DFT results

With r2SCAN, we obtain for ScZrCS (space group P-6m2) a wavelength (dip in reflectance) of 700 nm and a reflectance (dip in reflectance) of 36 %. With r2SCAN, we obtain for La3Pt8Zn (space group R3m) a wavelength (dip in reflectance) of 600 nm and a reflectance (dip in reflectance) of 49 %. With r2SCAN, we obtain for Ca5CuIn4 (space group P4/mmm) a wavelength (dip in reflectance) of 510 nm and a reflectance (dip in reflectance) of 51 %. Calculations on La2Pd6Al (space group R-3m) with r2SCAN yield a wavelength (dip in reflectance) of 700 nm and a reflectance (dip in reflectance) of 45 %. Calculations on YbAl2 (space group Fd-3m) with r2SCAN yield a wavelength (dip in reflectance) of 580 nm and a reflectance (dip in reflectance) of 53 %. Calculations on Ca2MgPd3Ge4 (space group P-4m2) with r2SCAN yield a wavelength (dip in reflectance) of 420 nm and a reflectance (dip in reflectance) of 26 %. Calculations on SrBi (space group P4/mmm) with r²SCAN+rVV10 yield a wavelength (dip in reflectance) of 430 nm and a reflectance (dip in reflectance) of 20 %. With r2SCAN, we obtain for Ta2Ga3 (space group C2/m) a wavelength (dip in reflectance) of 410 nm and a reflectance (dip in reflectance) of 48 %.